First-principles data

| crystal | space group | case | experiment | method | remark | result |
|---|---|---|---|---|---|---|
| Ba2AuO4 | I4/mmm | - | - | HSE06 | - | theoretical band gap 0.00 eV |
| ordered BaFeRhSb0.5As1.5 | C2, #5 | - | - | r2SCAN | without LO-TO splitting | top optical phonon 283 cm-1 |
| Cu2Te | C2/m, #12 | - | - | rVV10 | - | lowest optical phonon at the zone centre (negative if imaginary) 55.91 cm⁻¹ |
| NaHgBiBr3Cl3 | P1 | - | - | r2SCAN | - | density 4.336 g/cm³; lattice constant a 6.816 Å; mean distance from the Na site to its 6 nearest neighbours 2.931 Å |
| Ba3Mg2Cu2As4 | P-3m1, #164 | - | - | HSE06 | - | lattice constant a 4.427 Å; lattice constant c 16.89 Å; density 5.142 g/cm³; mean distance to the nearest neighbour 2.821 Å |
| Rb2TiCl6 | P-3m1 | - | Rb2TiCl6 (Fm-3m): formation enthalpy = -1767 kJ/mol | LAK | doubtful: it includes the strain energy of another functional's geometry | energy of formation -2.18 eV/atom |
| Fe2Co3Ge | P-3m1, #164 | -2% uniaxial strain parallel to [0001] | - | r2SCAN | without LO-TO splitting | top optical phonon 294 cm-1 |
| ordered Ge0.875Si0.125 | Cm, #8 | - | - | r2SCAN+D3(BJ) | - | theoretical band gap 0.58 eV |
| BeHg3S4 | I-42m, #121 | - | - | r2SCAN0+SOC | - | theoretical band gap 2.29 eV |
| NaLiGeF6 | P312, #149 | - | - | r2SCAN | - | density 3.380 g/cm³; mean distance to the nearest neighbour 1.883 Å; lattice constant a 5.032 Å; lattice constant c 4.852 Å; mean distance from the Na site to its 6 nearest neighbours 2.312 Å |
| Ag2CdVTe4 | I-42m, #121 | -1.5% uniaxial strain parallel to [001] | - | PBEsol+DMFT | - | largest lasting moment of a d shell in the paramagnet 1.402 μB; largest instantaneous moment of a d shell 2.233 μB; mass enhancement of the quasiparticles 2.404 |
| ordered TiSi0.5Ge1.5 | Cm, #8 | - | - | HSE06 | doubtful: it includes the strain energy of another functional's geometry | energy of formation -0.27 eV/atom |
| NaBi2TaO6 | R3, #146 | biaxially strained by +1.5% in the (10-10) plane | - | r2SCAN+D3(BJ)-ATM | - | mean electronic relative permittivity 4.970; long-wavelength refractive index (mean over directions) 2.229 |
| N2H8AtCl | F-43m, #216 | - | - | rVV10 | - | theoretical band gap 3.29 eV |
| NbIrCo4 | F-43m | - | - | HSE06 | - | net moment 1.32 μB/atom |
| In2Se2BrI | Cm | - | - | PET-OMat-S+D3(BJ) (machine-learned potential) | - | shear modulus (Hill average) 6.48 GPa; Young's modulus (Hill average) 17.27 GPa; Poisson's ratio (Hill average) 0.332 |
| Ge2Sn4Se5Te | P3m1, #156 | - | - | r2SCAN | without LO-TO splitting | top optical phonon 181 cm-1 |
| NbVPt8 | Cmmm, #65 | - | - | PBEsol | - | bulk modulus 273 GPa |
| ordered Sn0.5Si0.5STe | P21, #4 | - | - | BEEF-vdW | doubtful | hole mass (harmonic mean over directions) 2.152 m_e |
| Ge4C | R3m, #160 | biaxially strained by +1% in the (0001) plane | - | r2SCAN | without LO-TO splitting | top optical phonon 633 cm-1 |
| Mg3ZnO4 | C2/m | - | - | PBEsol | without LO-TO splitting | top optical phonon 550 cm-1 |
| Ag2LiGaF6 | Fm-3m, #225 | - | - | SevenNet-0 (machine-learned potential) | - | volume 12.6 Å³/atom |
| ordered W0.25Mo0.75Ru | P-6m2, #187 | - | - | HSE06 | - | elastic constant C33 618.0 GPa; elastic constant C44 127.1 GPa; Poisson's ratio (Hill average) 0.323; longitudinal speed of sound in a polycrystal 6.238 km/s; transverse speed of sound in a polycrystal 3.190 km/s; elastic Debye temperature 438.2 K |
| SrLaPSe | R3m | +1.6% biaxial strain in the (0001) plane | - | r2SCAN | without LO-TO splitting | top optical phonon 236 cm-1 |